r2SCAN predicts that Co solute at the Σ5(210)[001] STGB in fcc Cu (1 solute atom per 0.86 nm²) (remark: only its sign was checked against measurements) has a Rice-Wang change in work of separation per solute atom, solute at its most stable site on either fracture surface (negative if embrittling) of -0.02 eV and a work of separation with solute minus that without, per area (solute at the most stable site of either fracture surface) of 0.00 J/m². r2SCAN predicts that Mg on the Al site (Mg_Al) in YAG (Y3Al5O12) (Ia-3d) (lattice site of multiplicity 16 and Wyckoff letter a, bonded to 6 O, bond lengths averaging 1.92 Å) has a QTAIM charge of the Mg atom with the defect in the +1 charge state of 1.75 e and a QTAIM charge of the Mg atom with the defect in the -1 charge state of 1.76 e. r2SCAN predicts that a Zn atom (bonded to 4 O; 3.91 Å from the defect) at an O vacancy holding one H (charge +1; as H on metal; the missing O was bonded to 1 In, 1 Ga and 2 Zn; nearest metals Zn at 1.6 Å, In at 2.0 Å, Ga at 2.5 Å, Zn at 3.1 Å and Zn at 3.3 Å) in amorphous oxide with a metal composition of In:Ga:Zn = 1:1:2 (remark: not checked against measurements; a learned potential made the glass; includes a lasting rearrangement of the glass; without the cell's charged background, about 0.2 eV higher per unit of positive charge; with the core hole its sign may differ) has an initial-state Zn 1s core-level binding energy shift relative to the Zn average in the defect-free film of 0.13 eV and an initial-state Zn 1s core-level binding energy shift relative to the same atom in the defect-free structure of 0.46 eV. a mean-field microkinetic model on optB88-vdW//rev-vdW-DF2 (worse than guessing on published processes) predicts that thermal ALD of MoSi2 on Si-terminated tetragonal MoSi2(112) from MoCl5, then Si2H6 (doses: 10 Pa for 2 s then 100 Pa for 10 s, with 5 s purges) (remark: this model missed its lab check; some by-products' volatility is assumed; saturation is unsure, as dense layers rebuild the surface; no growth of MoSi2, with solid MoCl2 favoured; that may be false, as this functional puts deposition too far uphill; not yet steady) has a net growth per cycle (GPC) of Mo at 100 °C of 0.00 atoms/nm² and a net growth per cycle (GPC) of Si at 100 °C of -0.012 atoms/nm². r2SCAN on HSE06 geometries gives the H–vacancy complex (H_i–Va_B) in hexagonal BN (at the measured lattice, charge 0, spin 1, about C2v symmetry, nucleus: B with 3 N at 1.40 to 1.45 Å, 1.4 Å from the atom with the most spin, mean of 2 alike, the lower in isotropic coupling's size of 2 such) (remark: in a test radical the isotropic part was over 25% off the all-electron value) an isotropic hyperfine parameter a for ¹¹B of -9.73 MHz and a b(¹¹B) (A∥ = a + 2b) of 3.34 MHz. LAK on r2SCAN geometries gives an In atom (bonded to 6 O; 3.82 Å from the defect) at interstitial H (charge -1; as a hydroxyl; nearest metals Zn at 2.4 Å, Zn at 2.5 Å, In at 2.6 Å, In at 2.6 Å and In at 2.8 Å) in amorphous In-Zn oxide (In:Zn = 1:2) (remark: such values missed their lab check, which had only other elements; a learned potential made the glass; it may ionize in a larger cell; metals trap two of the electrons, and in HSE06 such forms are almost never as stable as charge +1; includes a lasting rearrangement of the glass) a ¹¹⁵In quadrupolar coupling constant C_Q of 296 MHz. r2SCAN+rVV10 gives the etch step *OH + *OH → *O + H2O(g) (H2O forming from OH and a neighbouring OH; once the site has reacted with 2 HF) on bare α-Al2O3(0001) (1.37 nm² cell) (remark: not checked against measurements; a better way to the gas may need less; the initial surface may have a lower form) an overall activation energy with desorption included, taken as the largest climb from any state to a later one of 2.92 eV. r2SCAN with semicore states predicts that an O atom (bonded to 2 In and 1 Ga at 1.82 to 2.10 Å) in In-Ga-O in the amorphous phase (In:Ga at. ratio 2:1) (non-defective cell, melt-quench realization 1) (remark: such values missed their lab check; a learned potential made the glass) has a ¹⁷O quadrupole coupling constant (C_Q) of 4.06 MHz. RPBE-D3//r2SCAN+rVV10 gives COS adsorbed on α-cristobalite SiO2(101) with 2.4 OSiMe3 and 2.4 OH per nm² (coverage 0.61 per nm², intact) (remark: not checked against measurements; one of several forms of this termination; at best metastable, as a reacted form is lower in r2SCAN+rVV10) an adsorption energy (negative if bound) of -0.30 eV. r2SCAN predicts that an O atom (neighbours Zn at 2.02 Å (which has 3 O), In at 2.19 Å (6 O), In at 2.22 Å (5 O), In at 2.24 Å (6 O); 3.19 Å from the defect) at interstitial H (charge -1; as H on metal; nearest metals Zn at 1.6 Å, Ga at 1.8 Å, In at 3.0 Å, Zn at 3.5 Å and In at 3.5 Å) in amorphous In-Ga-Zn oxide (In:Ga:Zn = 2:1:2) (remark: such values missed their lab check; a learned potential made the glass; usually not the lowest form at this charge; includes a lasting rearrangement of the glass) has a ¹⁷O quadrupole coupling constant (C_Q) of 1.98 MHz and an asymmetry parameter η of the electric field gradient tensor of 0.69. harmonic transition-state theory on rev-vdW-DF2 gives the reaction Ti(NH2)CpCl3* → Ti(NH2)CpCl2* + Cl* on N/Ti-terminated TiN(100) (remark: this method missed its lab check on barriers) a base-10 logarithm of the forward reaction rate constant in s⁻¹ at 200 °C of 5.3, a base-10 logarithm of the forward reaction rate constant in s⁻¹ at 300 °C of 6.7, a base-10 logarithm of the forward reaction rate constant in s⁻¹ at 400 °C of 7.7 and a log10 of the reverse rate coefficient in s⁻¹ per surface site at 300 °C, for unit coverages of the reacting species of 5.9. PBEsol gives polar orthorhombic (Pca21) HfO2 with Ti on 6.25% of the cation sites ((001) film at -3% biaxial strain, one quasi-random Hf30Ti2O64 cell, lowest unconstrained path found for polarization reversal in 32 formula units) (remark: not checked against measurements; the path passes a structure below both polar states) a switching barrier Eb of 25.2 meV per formula unit. B3LYP-D4/C-PCM predicts that the reaction of the SiGe model cluster Ge(SiH3)(OH)2-SiH3 with OH⁻ and N(CH3)4⁺ in water that breaks the Ge–Si bond (extra explicit H2O: 3, etchant: 1 mol/L, preassociated, mechanism: associative) (remark: this method missed its lab check; ωB97M-V's barriers for Ge and SiGe are far above those from measured etch rates) has a free-energy increase ΔG at 25 °C between the two states identified by ωB97M-V as setting the barrier of 79.4 kJ mol⁻¹. binary-encounter-Bethe (BEB) theory on Hartree-Fock orbitals with an ωB97M-V threshold predicts that gaseous MoOBr4 (name: tetrabromooxomolybdenum) (remark: not checked against measurements; Hartree-Fock's electronic state may differ from DFT's) has an electron-impact total ionization cross section (TICS) at 100 eV of 18.7 Å², an electron-impact total ionization cross section (TICS) at 200 eV of 14.5 Å², an electron-impact total ionization cross section (TICS) at 500 eV of 8.38 Å² and an electron-impact total ionization cross section (TICS) at 1000 eV of 5.04 Å². HSE06 predicts that O_i defect in amorphous In-Ga-Zn oxide, cation ratio In:Ga:Zn = 4:1:1 (at a site where it rests at charge 0 as a peroxide ion, with O bonded to Ga at 1.94 Å, Zn at 2.11 Å, In at 2.47 Å, and O bonded to In at 2.25 Å, In at 2.29 Å, Fermi level at the conduction band minimum, against ½O2) (remark: a learned potential made the glass; not checked against measurements, and a related check on crystals missed; a single hole may be bound too weakly; one site in one model) has an E_form, charge state -1 of 0.20 eV. RPBE//rev-vdW-DF2 gives the reaction CH3C(C)C(CH3)CO* + O* → CH2C(C)C(CH3)CO* + OH* on Ru(10-15) a barrier height from the separately adsorbed reactants of 1.23 eV. PBEsol + Boltzmann transport predicts that clean Pd-terminated Pd2Si(10-10) surface (Fe2P-type structure) (slab cut with (Si) as the second layer, 0.34 Å beneath the top one, primitive surface mesh) (remark: the same calculation in r2SCAN missed its lab check on pure metals) has a drift-momentum loss fraction 1 − p on electron scattering (specular = 0) of 0.352, an excess resistivity × film thickness per surface, thick-film limit, mean over current directions of 10.94 μΩ cm nm, a (ρ_film − ρ0)·t/2 for a thick film with two identical surfaces, j ∥ [0001] of 5.97 μΩ cm nm, a (ρ_film − ρ0)·t/2 for a thick film with two identical surfaces, j ∥ [1-210] of 15.87 μΩ cm nm, a drift-momentum loss fraction 1 − p on electron scattering, as calculated before relaxation (specular = 0) of 0.335 and a Δρ·d per surface, thick-film limit, p = 0 of 31.06 μΩ cm nm. DD-PBE0 gives an O vacancy in amorphous Ga2O3 (180-atom sample no. 4, Fermi level at the conduction band minimum, against ½O2) (remark: a learned potential made the glass; not checked against measurements) an E_f at the most stable site (q = 0) of 2.98 eV. harmonic transition-state theory on RPBE//rev-vdW-DF2 predicts that the reaction AlH2(dmap)* → AlH(dmap)* + H* on Al-terminated θ-CuAl2(001) (dmap: 1-dimethylamino-2-propoxide) has a base-10 logarithm of the forward reaction rate constant in s⁻¹ at 200 °C of 7.0, a base-10 logarithm of the forward reaction rate constant in s⁻¹ at 300 °C of 8.2, a base-10 logarithm of the forward reaction rate constant in s⁻¹ at 400 °C of 9.0, a log10 of the reverse rate coefficient in s⁻¹ per surface site at 300 °C, for unit coverages of the reacting species of 9.7 and a reactive sticking coefficient at 300 °C (log10) of -1.2. a collision-limit estimate on r2SCAN-D4//PBE0-D3(BJ) with Lindemann falloff predicts that the gas-phase reaction Al(CH3CH(CH2)CH3)I2 → AlI2 + CH3CH(CH2)CH3 (remark: not checked against measurements) has a log10 of an upper bound on the rate constant in s⁻¹ at 300 °C, in 100 Pa of N2 of -6.5. ωB97M-V/SMD//B3LYP-D4 with 12 explicit outer waters predicts that [Ni(H2O)6]2+ in water (oct., spin mult. 3) has a mean total intrinsic atomic orbital (IAO) charge of the outer-shell waters of 0.54 e. PBE0-D3(BJ)/SMD//B3LYP-D4 predicts that the aqueous cleavage of the Ge-F bond of Ge(OH)3-F by H3PO4 (3 further explicit waters, etchant at 1 mol/L, associative path) (remark: this method missed its lab check) has a Δ‡G at 25 °C (greatest increase from the reactants or any preceding local minimum) of 34.7 kJ mol⁻¹ and a log10(k_Eyring/s⁻¹) per bond at 25 °C with 1 mol/L etchant of 6.7. a collision-limit estimate on r2SCAN-D4//PBE0-D3(BJ) with Lindemann falloff gives the gas-phase reaction Ru(cymene)(chd) → Ru(chd) + cymene (chd: 1,3-cyclohexadiene, cymene: p-cymene) (remark: not checked against measurements) a log10 of an upper bound on the rate constant in s⁻¹ at 300 °C, in 100 Pa of N2 of -8.2. r2SCAN on r2SCAN+rVV10 geometries predicts that a B atom (bonded to O and 3 Ir of the surface) of reacted BH3 (split into B (on Ir and O), 2 × H (on Ir) and OH (with O from the slab, with no bond to the surface)) on Ir(111), with a quarter layer of O in fcc hollows (2×2) (coverage 0.98 per nm²) (remark: other products may be lower) has a Bader effective charge of boron in the ground state of 1.23 e, a Bader charge on B in the core-hole state, including the charge of the hole of 0.42 e and a ΔN_Bader of the adsorbate (core-hole state minus ground state, overestimates charge transfer) of 1.81. BEEF-vdW on rescaled rev-vdW-DF2 geometries predicts that one boron atom incorporated on the tantalum sublattice of TaSi2 at 1.2 Å below the silicon-terminated (10-12) face (B moves off-site on relaxation) (remark: the same calculation in rev-vdW-DF2 missed its lab check on pure metals; metastable, as the impurity lies over 1 eV lower away from the site) has an E_subst for B replacing Ta, with μ(B) = E(BH3, gas) − (3/2)E(H2, gas) and μ(Ta) = E(solid Ta) per atom of 2.53 eV. PBEsol predicts that stannite-type Cu2ZnGeTe4 (r2SCAN-relaxed structure) (remark: without dispersion, so weakly bound layers or chains may lie too far apart; its Fermi surface is small, so slight doping could change this greatly; it has a gap, or nearly one, in some functional, so may be no metal) has a ⟨vF⟩ of 3.77 ×10⁵ m/s. rev-vdW-DF2//r2SCAN+rVV10 predicts that the reaction Mo(PhEt)2 → C16H19Mo* + H* (by C-H scission; Mo(PhEt)2 = bis(ethylbenzene)molybdenum) at a full inhibitor layer of bis(dimethylamino)dimethylsilane (bound by SiMe2(NMe2)2 → SiC6H17N2* + ½ H2; 2.0 per nm²), less one molecule per cell, on clean Mo(110) (1.54 nm² periodic slab model) (remark: not checked against measurements; a spectator ligand has slipped on or left its metal; a structure isn't fully relaxed) has a transition-state energy relative to the separated reactants of -1.68 eV, an increase in TS energy caused by the inhibitor, relative to the uninhibited surface, each at its best site of 1.41 eV and a ΔE_rxn (separated reactants → adsorbed products) of -2.11 eV. HSE06 on r2SCAN geometries gives a Zn atom (bonded to 4 O; 2.60 Å from the defect) at interstitial H (charge -1; as a hydroxyl; nearest metals Zn at 2.6 Å, In at 2.8 Å, In at 2.9 Å, In at 3.1 Å and In at 3.1 Å) in amorphous oxide with a metal composition of In:Ga:Zn = 5:1:3 (remark: such values missed their lab check; a learned potential made the glass; metals trap two of the electrons, and in HSE06 such forms are almost never as stable as charge +1; includes a lasting rearrangement of the glass) a ⁶⁷Zn quadrupole coupling constant (C_Q) of 26.3 MHz. r2SCAN gives an ordered substitutional alloy with Ge occupying 1/16 of the Si sites in Si (Fd-3m) (neutral Si15Ge supercell, space group F-43m, uniaxial tension along [111], all other stress components relaxed) a transverse strain along [1-10] at 15% tensile strain of -1.4 %, a transverse strain along [1-10] at 17.5% tensile strain of -1.6 %, a transverse strain along [1-10] at 20% tensile strain of -1.7 % and a transverse strain along [1-10] at 22.5% tensile strain of -1.7 %. r2SCAN+rVV10 predicts that V_O point defect at the 180° DW on (010) in o-HfO2 (Pca2_1) (same tetragonal distortion in both domains, no polar-layer offset, q = +2, defect at nonpolar parent coordinates (0.25, 0.25, 0.25), 4-coordinate O site, 53 Å² of DW per defect, DW motion without O leaving its cation tetrahedron) (remark: not checked against measurements; the wall slides freely from some places; uncorrected for its images' field, which can attract the wall) has an overall DW propagation barrier across the defect site (easier direction) of 1.056 eV and an overall activation energy for the domain wall to cross the defect, harder direction of 1.057 eV. RPBE-D3//r2SCAN+rVV10 gives AlMe2Cl adsorbed on GaAs(100)-(2×2), ending in As dimers with one H each (non-dissociative adsorption, θ = 0.78 nm⁻²) (remark: not checked against measurements; counts from the monomer, though the vapour can be largely dimers) an adsorption energy (negative if bound) of -1.03 eV. HSE06 predicts that P on Si's site in β-Si3N4 (P63/m) (charge +1) has an on-site force constant of P along the softest direction of 43.3 eV/Å², an on-site IFC of P (intermediate axis) of 47.1 eV/Å² and an on-site spring constant k_max of phosphorus in the direction of greatest stiffness of 48.7 eV/Å².